r2SCAN gives Mn$_{3}$SnTiV (space group P3m1) an energy of formation of -0.2 eV/atom.